DFT results

r2SCAN run on amorphous InGaZnO4 generated with a cooling rate of 270 K/ps, O atom (bonded to 2 In and 2 Zn; 3.35 Å from the defect) at an O vacancy (charge +2; the missing O was bonded to 1 Ga and 2 Zn; nearest metals Zn at 2.2 Å, Zn at 2.4 Å, Ga at 2.5 Å, Ga at 2.7 Å and Ga at 2.7 Å) (remark: not checked against measurements; a learned potential made the glass; includes a lasting rearrangement of the glass; without the cell's charged background, about 0.2 eV higher per unit of positive charge; with the core hole its sign may differ) finished: initial-state O 1s core-level shift (CLS) from the mean O binding energy in the defect-free film = -0.03 eV, initial-state O 1s core-level shift (CLS) from the same atom's binding energy in the pristine structure = 0.26 eV